{"formula": "Sc4InAl2N7", "sg": "R3m", "xc": "DFT (r2SCAN)", "wavenumber of the lowest-lying optical phonon at the Brillouin zone centre (negative if imaginary) [cm⁻¹]": 86.04, "lattice thermal conductivity at room temperature, averaged over x, y and z [W m⁻¹ K⁻¹]": 10.42, "lattice thermal conductivity κ⊥ (normal to c) at room temperature [W m⁻¹ K⁻¹]": 11.20, "c-axis κ_lat at room temperature [W m⁻¹ K⁻¹]": 8.866, "lattice thermal conductivity (κxx + κyy + κzz)/3 at room temperature with one isotope per element [W m⁻¹ K⁻¹]": 10.43}
{"formula": "As2S2Se", "sg": "Pnnm, No. 58", "xc": "DFT-PBEsol", "volume per atom [Å^3/atom]": 21.9}
{"formula": "WPt5", "sg": "P-62m", "case": "at 4.5 GPa", "xc": "DFT (r2SCAN)", "wavenumber of the lowest-lying optical phonon at the Brillouin zone centre (negative if imaginary) [cm⁻¹]": 77.27}
{"formula": "AuSnSb", "sg": "F-43m, No. 216", "xc": "DFT-PBEsol", "DOS within ~0.2 eV of EF [states/eV per atom]": 0.359, "mean Fermi velocity ⟨vF⟩ [10⁵ m/s]": 6.619, "shear modulus (VRH average) [GPa]": 14.95, "Young's modulus (Voigt–Reuss–Hill average) [GPa]": 42.19, "elastic constant C11 [GPa]": 116.7, "elastic constant C12 [GPa]": 59.65}